Calculated properties

At the r2SCAN level, Pb₃GeO₈ (#3) (-1.5% (001) biaxial strain) shows a longest O–X distance (X = first-shell neighbor) of 2.188 Å and a relative change in the (001) interplanar spacing of 1.425 %.

According to r2SCAN, V2Ti2O7 (C2/m) has a volume of 12.1 A^3/atom.

According to HSE06, Sb5AlN3As3 (P3m1) has a DOS near E_F (about ±0.4 eV) of 0.295 states/eV per atom.

According to LDA, UPb2 (Cmmm) (remark: doubtful: it includes the strain energy of another functional's geometry) has an E_form of 0.31 eV per atom.

At the rev-vdW-DF2 level, In₂GaTe₂S (#99) shows a DOS near E_F (about ±0.2 eV) of 0.372 states/eV per atom.

At the MACE-MPA-0 (machine-learned potential) level, Mn₂Co₃Sn (#164) shows a lowest zone-centre optic mode frequency (negative when imaginary) of 148.7 cm^-1.

According to EAM (force field), PtPd₂Cu₉ (#123) (uniaxial [100] strain of -3%, laterally clamped) has a strain-induced change in total energy of 5.611 meV/atom and a uniaxial normal stress (compression negative) of -5.133 GPa.

At the HSE06+BSE level, sulfurous dichloride (#14) (under 1 GPa pressure) shows a lowest direct exciton binding energy of 2.084 eV, an excitation energy of the lowest-lying bright excitonic state of 2.972 eV and a refractive index n at 589 nm with electron-hole interaction of 1.954.

According to r2SCAN+rVV10, Ta₅W₃ (#155) has a calculated energy band gap of 0.00 eV.

At the TPSS level, CaAgS₂ (#123) shows a volume of 20.8 A^3/atom.

According to PBEsol, SmHO₂ (#11) has a volume of 11.6 A^3/atom.

As measured, ZrO2 (monoclinic, P21/c) has a formation enthalpy of -1101 kJ/mol. At the r2SCAN level, ZrO2 (Pbcn) shows an E_form of -3.76 eV per atom.